amorphous indium-tantalum oxide with a cation ratio of In:Ta = 5:1 | r2SCAN (remark: a learned potential made the glass; not checked against measurements) | mean effective mass of electrons 0.281 mₑ | optical dielectric constant 4.49 | density 7.25 g/cm³